Computed values

Calculations on tetragonal (P42/nmc) ZrO2 with Gd on 6.25% of the cation sites and Ta on 6.25% of the cation sites (stress-free, one quasi-random Zr28Gd2Ta2O64 cell) with r2SCAN+rVV10 yield a mean atomic charge of Gd from Bader analysis of 2.22 e, a mean atomic charge of Zr from Bader analysis of 2.70 e, a mean atomic charge of Ta from Bader analysis of 3.00 e and a mean atomic charge of O from Bader analysis of -1.34 e.
Calculations on an O atom (bonded to 4 In; 3.52 Å from the defect) at an O vacancy holding one H (charge +1; as H on metal; the missing O was bonded to 3 In and 1 Ga; nearest metals In at 2.0 Å, Ga at 2.0 Å, In at 2.7 Å, In at 3.3 Å and Ga at 3.6 Å) in amorphous In-Ga-Zn oxide (In:Ga:Zn = 2:1:1) with r²SCAN (remark: such values missed their lab check; a learned potential made the glass) yield a NQCC C_Q for ¹⁷O of -1.49 MHz and a quadrupolar asymmetry parameter ηQ of 0.84.
Calculations on single Cr atom on freestanding 1H-WS2 monolayer with two adjacent S vacancies in the top S layer (where the adatom comes to rest after approaching the upper face) with r2SCAN+rVV10 (remark: this method missed its lab check) yield an atom height above the monolayer mid-plane of 2.06 Å.
With PBEsol on rescaled r2SCAN geometries, we obtain for an unsupported (111) film with a thickness of 0.71 nm, made of intermetallic Al3Sc (space group Pm-3m, no. 221) (3-atomic-layer slab, ordered Cl adsorption on the top side at a coverage of 3.5 × 10¹⁴ atoms/cm², conduction along [10-1] at 300 K) (remark: not checked against measurements) a ballistic electrical conductance per unit transverse length of 2.77 G₀/nm, an area-specific ballistic conductance G_bal/A of 0.304 ×10¹⁵ S/m², a ballistic conductance per unit area relative to bulk of 0.528, a conductivity ratio σ/σ_bulk assuming equal, constant relaxation times of 0.249 and a G_bal/G_bal,clean along the same crystal direction of 0.917.
With RPBE//rev-vdW-DF2, we obtain for the reaction of IrH(PF3)4(g) with 1/6 CH3CH(CH3)OH(g) to give Ir(s), 4 PF3(g), 1/2 CH4(g) and 1/6 H2O(g) (remark: this method missed its lab check, putting depositions too far uphill) an electronic contribution to the reaction energy of 1.29 eV, a ΔrG at 200 °C, pi = 1 bar for every gas of -1.57 eV, a ΔrG at 300 °C, pi = 1 bar for every gas of -2.11 eV and a ΔrG at 400 °C, pi = 1 bar for every gas of -2.65 eV.
With HSE06 on r2SCAN geometries, we obtain for a Zn atom (bonded to 4 O at 1.92 to 2.13 Å) in amorphous In-Ga-Zn-O (In:Ga:Zn = 5:1:3) (undefected host, quenched structure no. 2) (remark: such values missed their lab check; a learned potential made the glass) a C_Q(⁶⁷Zn) of 22.4 MHz.
Calculations on the gas-phase dissociative ionization e⁻ + SbH2(iPr) → SbH2⁺ + iPr + 2 e⁻ with r2SCAN-D4//ωB97X-D3(BJ) (remark: not checked against measurements) yield a minimum energy thermochemically required for the reaction at 0 K of 10.74 eV.
Calculations on SiCl4* → SiCl3* + Cl* on Si-terminated TiSi(210) (b < c < a) with harmonic transition-state theory on RPBE//rev-vdW-DF2 (remark: the reactant is unbound in this method, so this means little) yield a log10 of the rate constant of the forward reaction in s⁻¹ at 200 °C of 6.9, a log10 of the rate constant of the forward reaction in s⁻¹ at 300 °C of 7.9 and a log10 of the rate constant of the forward reaction in s⁻¹ at 400 °C of 8.6.